Simulation summary

tetragonal BaZnBi2 (I4/mmm), (101) surface plane, terminated by half a plane of Bi over Bi and Zn / r²SCAN+rVV10 / work function Φ: 3.8 eV
orthorhombic Mg6Ir (Cmcm), (001) surface plane, terminated by 2 Mg over Mg / DFT-r2SCAN / work function Φ: 3.5 eV
GeSi7 (P-43m), (110) surface, ending in 4 Si over GeSi3 / DFT-r2SCAN / work function Φ: 5.2 eV
Co4Ni3 (Immm), (001) surface, ending in half a plane of Co over Ni, Co, Ni, Co and Co / DFT-r2SCAN / work function Φ: 4.6 eV
orthorhombic Cr2B3 (Cmcm), (010) surface plane, terminated by Cr over B / DFT-r2SCAN / work function Φ: 4.2 eV
tetragonal GdCo2Ge2 (I4/mmm), (001) surface plane, terminated by Ge over 2 Co / DFT-r2SCAN / work function Φ: 4.6 eV
cubic Ta4C3N (Pm-3m), (100) surface plane, terminated by Ta2C2 over Ta2CN / DFT-r2SCAN / work function Φ: 3.6 eV
monoclinic Sc5SeS5 (C2/m), (001) surface plane, terminated by S over Sc, S and Sc / DFT-r2SCAN / work function Φ: 4.7 eV